First-principles data

| compound | symmetry | case | functional | remark | result |
|---|---|---|---|---|---|
| ZnAl2O4 spinel | Fd-3m | +4.5% shear strain between [001] and [110] | DFT-HSE06 | - | average nearest-neighbor distance 1.913 angstrom; shortest Zn–X distance (X in the first shell) 1.937 angstrom; longest Zn bond length in the first coordination shell 1.971 angstrom |
| CsIO3 | R3m | -2.4% biaxial strain in the (0001) plane | DFT-r2SCAN | doubtful: two programs disagree under PBEsol | average nearest-neighbor distance 2.090 angstrom; shortest O–X distance (X in the first shell) 1.813 angstrom; longest O bond length in the first coordination shell 1.813 angstrom |
| C₂H₆Cl₅SeTa | Cmc2₁, orthorhombic | [001]–[100] shear strain: +3.38% | r2SCAN+D3(BJ) | - | average nearest-neighbor distance 1.636 angstrom; shortest H–X distance (X in the first shell) 1.085 angstrom; longest H bond length in the first coordination shell 1.087 angstrom |
| Sc2TiIn | P4/mmm | on the lattice of Sc2ZrIn | DFT-r2SCAN | - | average nearest-neighbor distance 3.125 angstrom; mean distance between the titanium site and the 12 closest atoms 3.186 angstrom |
| BaVSbO₆ | P312, trigonal | fixed BaTaSbO₆ cell | DFT-r2SCAN | - | average nearest-neighbor distance 2.022 angstrom; mean distance between the vanadium site and the 6 closest atoms 1.914 angstrom |
| MnCoBi3 | Cmmm | +1.8% shear strain between [001] and [010] | DFT-PBEsol | - | average nearest-neighbor distance 2.660 angstrom; shortest Co–X distance (X in the first shell) 2.574 angstrom; longest Co bond length in the first coordination shell 2.720 angstrom |
| C₁₄H₁₈Cu₂Cl₄N₂ | C2/m, monoclinic | fixed C₁₄H₁₈Au₂Cl₄N₂ cell | HSE06+D3 | - | average nearest-neighbor distance 1.281 angstrom; mean first-shell distance at the Cu site 2.088 angstrom |
| RbYO₂ | R3̄m, rhombohedral | [112̄0]–[11̄00] shear strain: +2.25% | DFT-PBEsol | - | average nearest-neighbor distance 2.432 angstrom; shortest O–X distance (X in the first shell) 2.286 angstrom; longest O bond length in the first coordination shell 2.313 angstrom |
| Mo₂GaC MAX phase | P6₃/mmc, hexagonal | under uniaxial strain of +1.5% in the [112̄0] direction, other dimensions fixed | DFT-r2SCAN | - | average nearest-neighbor distance 2.275 angstrom; shortest Ga–X distance (X in the first shell) 2.761 angstrom; longest Ga bond length in the first coordination shell 3.109 angstrom |
| fct CoPt | - | under uniaxial strain of +1% in the [001] direction, other dimensions fixed | DFT-PBEsol | - | average nearest-neighbor distance 2.638 angstrom; shortest Pt–X distance (X in the first shell) 2.638 angstrom; longest Pt bond length in the first coordination shell 2.656 angstrom |
| AgSnZnMnSe₄ | C2, monoclinic | ↑↑↓ | DFT-PBEsol | - | average nearest-neighbor distance 2.507 angstrom |
| Co₅PdPt₂ | R3m, rhombohedral | fixed Co₅PdNi₂ cell | DFT-r2SCAN | - | average nearest-neighbor distance 2.430 angstrom; mean distance between the platinum site and the 12 closest atoms 2.633 angstrom |
| Ta₇V | Pmmm, orthorhombic | +1.6% equibiaxial strain in (100), other strain components zero | DFT-r2SCAN | - | average nearest-neighbor distance 2.820 angstrom; shortest V–X distance (X in the first shell) 2.761 angstrom; longest V bond length in the first coordination shell 2.870 angstrom |
| Ga2TeSe4 | I4/m | +2% uniaxial strain along [001], other dimensions held | DFT-HSE06 | - | average nearest-neighbor distance 2.494 angstrom; shortest Ga–X distance (X in the first shell) 2.441 angstrom; longest Ga bond length in the first coordination shell 2.441 angstrom |
| Ti₂Pt₃S₃Se₇ | P3m1, trigonal | [112̄0]–[11̄00] shear strain: +3.6% | r2SCAN+D3(BJ) | - | average nearest-neighbor distance 2.469 angstrom; shortest Se–X distance (X in the first shell) 2.471 angstrom; longest Se bond length in the first coordination shell 2.610 angstrom |
| thortveitite-type scandium pyrogermanate | - | 12 GPa | DFT-HSE06 | doubtful: two programs disagree under PBEsol | average nearest-neighbor distance 1.776 angstrom |